{"formula": "interstitial H near the interface of nitrided SiO2 on 4H-SiC(11-20)", "case": "within amorphous SiO2, 3.8 Å off interface 2, attached to 1 N in charge state q = +1, to 1 Si in charge state q = -1", "xc": "r2SCAN", "remark": "one site in one model; its depth differs with its charge; the same calculation in HSE06 missed its lab check", "(+1/-1) charge transition level above the VBM of 4H-SiC [eV]": 2.10}